First-principles data

* C1 Os1 Tc2 (P-6m2): PBEsol with the coupling to phonons, with spin-orbit coupling linear specific heat coefficient including spin-orbit effects 6.19 mJ/(mol K²)
* AuCu3-type LaBi3: PBEsol with the coupling to phonons, with spin-orbit coupling linear specific heat coefficient including spin-orbit effects 13.68 mJ/(mol K²)
* C2 Pd1 Th2 (I4/mmm): PBEsol with the coupling to phonons, with spin-orbit coupling linear specific heat coefficient including spin-orbit effects 4.13 mJ/(mol K²)
* Re1 Tc2 Ti1 (Fm-3m): PBEsol with the coupling to phonons, with spin-orbit coupling linear specific heat coefficient including spin-orbit effects 12.28 mJ/(mol K²)